Computed values

At the PET-MAD-S 1.6 (machine-learned potential) level, Na3AuI4 in R-3m (remark: without LO-TO splitting) shows a highest-frequency Γ mode without LO–TO splitting of 180 cm⁻¹.